KTi2H7 (Amm2) by DFT (r2SCAN) -> volume per atom 11.6 Å3/atom
Ga2VSe4 (P-3m1) by r2SCAN+rVV10 -> mass density 5.14 g/cc, energy relative to the most stable decomposition products -11 meV/atom, E_coh 3.93 eV per atom